First-principles data

crystal; symmetry; functional; surface energy [J/m2]
Si11As7(001) slab; P2/m; r2SCAN meta-GGA; 0.40